First-principles data

AgScSe2 in P4_2/m; r2SCAN0; calculated smallest direct gap 4.342 eV
CH8N4O4Te in P-1; RS-DDH; calculated smallest direct gap 6.212 eV
AlAs5B2Ga2 in Cm; B3PW91; calculated smallest direct gap 1.654 eV
C12H8N2O4 in P-1, at a pressure of 4 GPa; MS0; calculated smallest direct gap 2.765 eV